formula; space group; method; surface energy [J/m²]
Hf7N (11-21); P63/mmc; DFT-r2SCAN; 2.11
C3F4 (1 0 1); Pbcn; r2SCAN+rVV10; 0.15
HfNb9C2P7SBr (0001); R3m; r2SCAN+D4; 0.25
BaPb3S4 (1 1 0); Pm-3m; r2SCAN+rVV10; 0.47
Mo3Te4 (11-23); R-3; DFT-r2SCAN; 0.36
YZrPd2 (1 1 1); Amm2; DFT-r2SCAN; 1.29
CaSc2ThHfN5 (2 0 1); Cm; DFT-r2SCAN; 1.32
CuZn2InO4 (10-10); P-3m1; DFT-r2SCAN; 1.03
LiTa3Os4 (3 2 1); Im-3m; DFT-r2SCAN; 3.24
W2RuN (0001); P-6m2; DFT-r2SCAN; 2.60
tetraphosphorus trisulfide diiodide (0 0 1); Pnma; r2SCAN+rVV10; 0.16
CaPtSn (11-21); P-62m; DFT-r2SCAN; 0.85